Within DD-PBE0 on HSE06 geometries, Al on Sn's site next to Al on Sn's site in rutile SnO2 (space group P42/mnm) (charge 0, spin 1, about C1 symmetry, nucleus: Sn with 6 O at 2.02 to 2.23 Å, 3.74 Å from the atom with the most spin) (remark: the isotropic part lacks core polarization) is found to have an isotropic ¹¹⁹Sn hyperfine coupling a of 49.8 MHz and an axial ¹¹⁹Sn hyperfine coupling b (A∥ = a + 2b) of 2.84 MHz.